Simulation summary

tetragonal SrZn<sub>2</sub>GeSi (I4mm) by hybrid DFT (HSE06) (remark: doubtful: it includes the strain energy of another functional's geometry) -> E<sub>f</sub> -0.34 eV atom⁻¹
orthorhombic Ga<sub>3</sub>P<sub>2</sub>As (Pmn2<sub>1</sub>), neutral gallium vacancy (V<sub>Ga</sub>) (next to 3 As and 1 P), 24-atom cell, chemical potentials of the pure elements by r²SCAN-L (remark: doubtful: it includes the strain energy of another functional's geometry) -> defect formation energy 3.59 eV
triclinic MgBeSi<sub>2</sub>As<sub>3</sub>P (P1) by DFT (PBEsol) -> mean atomic volume 20.5 Å^3/atom
rhombohedral Y<sub>8</sub>ZnP<sub>3</sub>Te<sub>4</sub> (R-3m), neutral phosphorus self-interstitial (P<sub>i</sub>), 32-atom cell, chemical potentials of the pure elements by DFT (r2SCAN) -> defect formation energy -1.05 eV